Computed values

a calculation of effective masses (r²SCAN on HSE06+D3's structure, without spin-orbit coupling) gives 3R-ZrCl₂ (R3m, rhombohedral) a hole effective mass in the lightest direction of 0.45 m0, a splitting between the top two valence bands at the VBM of 3.00 eV, a smallest vertical gap to the next band up among states near the conduction band edge of 0.62 eV and a smallest energy separation to the next band among states near the valence band maximum of 3.00 eV. a calculation of effective masses (r²SCAN on HSE06's structure, without spin-orbit coupling) gives Ca3 S4 Sn1 (Pmmm, orthorhombic) a hole effective mass in the lightest direction of 0.128 m0, a largest principal effective mass of holes of 1.113 m0 and a splitting between the top two valence bands at the VBM of 2.31 eV. a calculation of effective masses (r²SCAN on HSE06's structure, without spin-orbit coupling) gives YTiSbO6 (P312) a hole effective mass in the lightest direction of 2.42 m0, a largest principal effective mass of holes of 9.71 m0, a splitting between the top two valence bands at the VBM of 0.31 eV, a smallest vertical gap to the next band up among states near the conduction band edge of 0.58 eV, a smallest energy separation to the next band among states near the valence band maximum of 0.00 eV and a splitting between the spin-up and spin-down conduction band minima of 0.00 eV. r²SCAN+rVV10 gives I3 P12 Y1 (P1̄, triclinic) a hole effective mass in the lightest direction of 0.13 m0, a hole DOS mass of 1.23 m0, a splitting between the top two valence bands at the VBM of 0.76 eV, a smallest energy separation to the next band among states near the valence band maximum of 0.64 eV, an energy separation between the VBM and the opposite-spin valence band edge of 0.00 eV and a larger of the average electron and hole effective masses of 0.38 m0.